Simulation summary

Compound, Space group, System, measured, Theory, Remark, Result
cubic AlP, -, -, "zone-centre TO phonon = 439.4 cm⁻¹ (zincblende, single crystal)", GGA-PBEsol, without LO-TO splitting, highest optical phonon frequency at Γ 435 cm⁻¹
SiGe, R3̄m, -, -, GGA-PBE, -, CBM effective mass 0.05 m0
trigonal K₂GeF₆, -, uniaxial [0001] strain of +1%, -, MACE-MPA-0+D3(BJ) (machine-learned potential), -, total energy per atom referenced to zero strain 0.198 meV atom⁻¹; uniaxial stress (tension positive) 0.425 GPa
YIn₄N₅, R3̄m, -, -, PET-MAD-S 1.6 (machine-learned potential), -, ΔEf -0.37 eV/atom
MgCdZn2O4, Pmm2, "-3% biaxial strain in the (100) plane, other dimensions held", -, DFT-LDA, -, nearest-neighbor distance averaged over all atoms 1.934 angstrom; min. O–1NN distance 1.902 angstrom; maximum first-shell O–neighbour separation r_max 2.133 angstrom
Mn2PI, P-6m2, -, -, PBE+D2, not the ground state, N(E) within ~0.2 eV of EF 0.885 states/eV per atom; average electron speed at the Fermi level 2.958 10⁵ m/s; spin polarization P close to the Fermi level -28.31 %; largest local spin magnetic moment μ_spin 2.907 Bohr magnetons
Bi₂TeSe, P3m1, under biaxial strain of +1.5% in the (0001) plane, -, GFN1-xTB (tight binding), -, cell volume per atom 28.8 Å3/atom
InGa₂AlO₆, R3, -, -, DFT-LDA, doubtful: it includes the strain energy of another functional's geometry, ΔEf -2.37 eV/atom
fergusonite LuTaO₄, C2/c, -, -, HSE06@PBE, -, "calculated direct gap Eg,dir 6.096 eV"
AuAg, R-3m, -, -, GGA-PBE, -, a 2.932 angstrom; lattice parameter c 14.38 angstrom; density 14.19 g/cm3; nearest-neighbor distance averaged over all atoms 2.932 angstrom
WMoSe4, -, sheet, -, HSEsol, -, calculated band gap 2.05 eV
Pt₅Ni₃, Cmm2, -, -, GGA-PBE, -, net spin moment 0.50 μ_B/atom